According to r2SCAN+U, Cu2F8Sb [C2/m] has a g(EF) of 0.16 per eV per atom.
At the r2SCAN+rVV10 level, sodium cerium hafnium selenide (Na2CeHfSe4) [P2/m] shows a g(EF) of 0.42 per eV per atom.
At the r2SCAN level, VNi6Al intermetallic [P4/mmm] shows a g(EF) of 0.15 per eV per atom.
According to r2SCAN, Nb3VIr4 intermetallic [P2/m] has a g(EF) of 0.71 per eV per atom.